With rev-vdW-DF2 on r²SCAN+rVV10 geometries, we obtain for the reaction Si-O + CH3OH → Si-OCH3 + H-O of one molecule with one Si-O bond in PSG with a 1:8 P:Si atomic ratio (modeled as Si32P4O74) (for a single site chosen for its low-energy transition state, bond length 1.63 Å, the Si under attack bound to 4 O and the departing O to 1 P and 1 Si at 155° to that bond) (remark: barely checked against measurements; the glass is a bond-switching model; probably about 0.2 eV too low, to judge by coupled cluster on molecules) an energy of the activated complex relative to the free gas and the bare glass of 0.26 eV and a ΔE‡ relative to the molecule's lowest minimum beside the bond of 0.64 eV.

With PBE0-D3(BJ) on r²SCAN+rVV10 geometries, we obtain for the reaction Te-O + H2O → Te-OH + H-O of one molecule with one Te-O bond in TeO2 (amorphous) (breaking one 2.13 Å bond, chosen for its low saddle-point energy, between an attacked Te with 4 O ligands and a leaving O linking 2 Te at an angle of 112°) (remark: barely checked against measurements; a learned potential made the glass; probably about 0.2 eV too low, to judge by coupled cluster on molecules; a higher saddle may lie on the way) an energy of the activated complex relative to the free gas and the bare glass of 0.07 eV.

Calculations on the reaction Ga-O + H2 → Ga-H + H-O of one molecule with one Ga-O bond in Ga2O3 (amorphous) (lowest located in a site search for this bond type) with PBE0-D3(BJ) on r²SCAN+rVV10 geometries (remark: barely checked against measurements; a learned potential made the glass; probably about 0.2 eV too low, to judge by coupled cluster on molecules; the search is unsure in glasses with a metal; reducing the cations instead may be far more favourable; includes a lasting rearrangement of the glass) yield an energy of the activated complex relative to the free gas and the bare glass of 0.40 eV.

With r²SCAN on r²SCAN+rVV10 geometries, we obtain for the reaction Si-CH3 + HBr → Si-Br + CH4 of one molecule with one Si-CH3 bond in porous organosilicate glass (SiCOH) with two methyl groups to three Si (modelled as Si27C18O45H54) (at one 1.84 Å bond picked for a low transition state, with the attacked Si bonded to 3 O and 1 C, and the leaving C to 3 H and 1 Si at angles of 111°, 111° and 112° to the bond) (remark: barely checked against measurements; the glass is a bond-switching model; probably about 0.2 eV too low, to judge by coupled cluster on molecules) an energy of the activated complex relative to the free gas and the bare glass of 1.45 eV and a ΔE‡ relative to the molecule's lowest minimum beside the bond of 1.67 eV.

Calculations on the reaction O-H* + Hf(NEtMe)4 → O-Hf(NEtMe)3* + HNEtMe (first ligand exchange) on hydroxylated m-HfO2(-111) (2.3 terminal OH, 2.3 bridging OH and 2.3 H2O nm⁻²) (1.31 nm² surface cell) with r²SCAN+rVV10 (remark: this method missed its lab check on barriers) yield an energy of the transition state with respect to the infinitely separated reactants of -1.49 eV and an E(TS) − E(adsorbed products) of 0.21 eV.

With HSE06-D3(BJ)//r²SCAN+rVV10 with a ωB97M-V cluster correction, we obtain for the etch step (*O)3SiF + HCl(g) + NH3(g) → (*O)2SiClF + *OH + NH3(g) (HCl breaking the Si-O back bond, with NH3 as the proton's relay) on amorphous SiO2 surface bearing 4.1 OH per square nanometer (Si site with initial bond lengths Si-F 1.58 Å and Si-O 1.60, 1.61, 1.63 Å, breaking the 1.63 Å bond, 1.45 nm² cell) (remark: r2SCAN+rVV10 missed its lab check on barriers; a higher saddle may lie on the way; one patch of a glass that a learned potential made; one site of one small amorphous model; the reference surface relaxed to a lower form; the saddle covers only a later part of the step; the surface is metastable, as it has a lower form) an E_TS (relative to separated reactants) of -0.03 eV.

Calculations on the reaction Ge-Se + HF → Ge-F + H-Se of one molecule with one Ge-Se bond in amorphous GeSe (mean over 3 typical bonds) with PBE0-D3(BJ) on r²SCAN+rVV10 geometries (remark: barely checked against measurements; a learned potential made the glass; probably about 0.2 eV too low, to judge by coupled cluster on molecules; many such bonds gave no path; at some sites the attacked bond doesn't fully break) yield an energy of the activated complex relative to the free gas and the bare glass of 1.29 eV and a ΔE‡ relative to the molecule's lowest minimum beside the bond of 1.37 eV.

With r²SCAN on r²SCAN+rVV10 geometries, we obtain for the reaction Si-Si + HBr → Si-Br + H-Si of one molecule with one Si-Si bond in a-SiOₓ (x = 1.75, Si40O70 model) (Si–Si bond of 2.3 Å selected to give a low product energy, with 3 O and 1 Si around the attacked Si and 3 O plus 1 Si on the leaving Si, at angles of 110°, 110° and 111° to the bond) (remark: barely checked against measurements; the glass is a bond-switching model; other bonds change too; probably about 0.2 eV too low, to judge by coupled cluster on molecules) an energy of the activated complex relative to the free gas and the bare glass of 2.66 eV and a ΔE‡ relative to the molecule's lowest minimum beside the bond of 1.20 eV.